First-principles data

PET-OMat-S (machine-learned potential) predicts that neutral Y_Zn in C1 Fe1 Y2 Zn1 (space group P4/mmm) (vs. pure elements, 30 atoms/cell) has a defect formation energy of 2.16 eV.